DFT results

monoclinic Y2Ir2Al3 in C2/m, No. 12 by r2SCAN → elastic stiffness constant C46 1.5 GPa
monoclinic ordered Mg0.125Zn0.875O in Cm, No. 8 by r2SCAN shifted to the HSE06 gap → direct-transition absorption onset at α = 1 × 10⁴ cm⁻¹ 2.84 eV, calculated excess of the optical onset over the energy gap 0.02 eV, direct-transition absorption onset at α = 10 × 10⁴ cm⁻¹ 3.53 eV, 589 nm absorption coefficient due to k-conserving transitions 0.00 per μm, ideal solar cell efficiency for a 0.5 μm thick absorber with direct absorption only 6.5 %
orthorhombic Sr3Ge2Si2 in Immm, No. 71 by r2SCAN → germanium 4s occupation number per atom 1.5, occupied Ge 4s band center relative to the Fermi level -8.84 eV, germanium 4p occupation number per atom 3.5, occupied Ge 4p band center relative to the Fermi level -2.81 eV, silicon 3p occupation number per atom 3.2, occupied Si 3p band center relative to the Fermi level -3.49 eV
tetragonal CaTa2Ir2 in I4/mmm, No. 139 by r2SCAN → ρλ figure of merit along the worst transport axis 19.6 ×10⁻¹⁶ Ω m²
orthorhombic RbAgMnSe2 in Cmme, No. 67 by r2SCAN+rVV10 shifted to the HSE06 gap → n(0) 2.36, electronic contribution to the dielectric constant 5.57, n at 589 nm 2.56, Δn(λ → ∞) 0.100, birefringence at a wavelength of 589 nm 0.178, direct-transition absorption onset at α = 1 × 10⁴ cm⁻¹ 2.75 eV
monoclinic Ba6AsSe3S2 in C2/m, No. 12 by r2SCAN+rVV10 → elastic stiffness constant C46 11.6 GPa
monoclinic Na2MgSn2S6 in C2/m, No. 12 by r2SCAN → first-neighbor distance r(Sn–S) 2.55 Å, first-neighbor distance r(Mg–S) 2.60 Å, first-neighbor distance r(Na–S) 2.86 Å
Heusler LaCu2In by r2SCAN → incompressibility 79 GPa
monoclinic AgMnF5 in C2/c, No. 15 by r2SCAN+U → density of electronic states at ε_F 0.19 per eV per atom
hexagonal Zr2Co12P7 in P-6, No. 174 by r2SCAN → unscreened plasma frequency 0.88 eV, root-mean-square Fermi velocity 0.96 ×10⁵ m/s, ρλ 73.4 ×10⁻¹⁶ Ω m², lowest free-carrier plasma energy 0.79 eV, plasma frequency along the direction where it is highest 1.02 eV, electrical resistivity times electron mean free path (ρ·λ) for transport along the best axis 47.0 ×10⁻¹⁶ Ω m²
rhombohedral Pt2Se3 in R-3m, No. 166 by HSE06 → calculated E_g (with SOC) 0.00 eV
monoclinic Li5SbO5 in C2/m, No. 12 by r2SCAN+SOC → valence-band spin splitting Δ_v 0.00 meV, spin-splitting coefficient α_VB 0.00 eV Å, conduction-electron spin splitting 0.00 meV, k-linear conduction-band spin-splitting coefficient 0.00 eV Å
In6I5Cl in C2/m by r2SCAN+rVV10 → principal component of the electric field gradient at the chlorine site -2.55 ×10²¹ V/m², EFG asymmetry (Cl) 0.71, Cl quadrupolar coupling constant C_Q (absolute value) 5.04 MHz, max. NQR freq. (Cl) 2.72 MHz
LaZn2Al4 in Cmmm by r2SCAN → enthalpy of formation -0.30 eV per atom
tetragonal NbPt9Al2 in P4/mmm, No. 123 by r2SCAN → reflectance at 450 nm 62 %, reflectance at 550 nm 62 %, reflectance at 633 nm 60 %, reflectance at 650 nm 59 %
triclinic NaTlP2O7 in P-1, No. 2 by r2SCAN → electron effective mass 0.62 m₀